r²SCAN+rVV10 gives the band of the rock of CH3 bonded to Si (mixed with the antisymmetric Si-C stretch of CH3 bonded to Si; the 2nd highest in wavenumber of 3 such; 2 modes per cell) at the reacting site after the step Hf-O-H* + SiMe3(NMe2) → Hf-O-SiMe3* + HNMe2 (earlier: HfCl4 binds at O-H and loses Cl as HCl, then H2O replaces the grafted group's Cl with OH, releasing HCl (three times)) on α-cristobalite SiO2(101) with 4.9 single silanols per nm² (1.6 nm² cell) (remark: not checked against measurements; the product may have lower forms) a surface-normal component of the infrared intensity per cell of 19 km/mol.
rev-vdW-DF2 predicts that the band of the twist of SiH2 bonded to N and O (one mode per cell) at the reacting site before the step O-SiH2(NEt2)* + H2O → O-SiH2(OH)* + HNEt2 (earlier: SiH2(NEt2)2 binds at O-H and loses NEt2 as HNEt2) on a-InGaZnO4 terminated by OH at an areal density of 6.9 nm⁻² (simulation cell of 1.2 nm²) (remark: not checked against measurements; one small patch, and a learned potential made the glass) has a surface-normal component of the infrared intensity per cell of 0.8 km/mol.
r²SCAN+rVV10 predicts that the band of the Si-H stretch of SiH3 bonded to Si (mixed with the Si-H stretch of SiH3 bonded to C; one mode per cell) at the reacting site after the step Si2H6(g) → SiH3* + SiH3* (at the two atoms of one dimer (bare Si and bare C)) on (2×1) Si(001) with H termination everywhere else (simulation cell of 2.4 nm²) (remark: not checked against measurements; the product may have lower forms) has a surface-normal component of the infrared intensity per cell of 3.7 km/mol.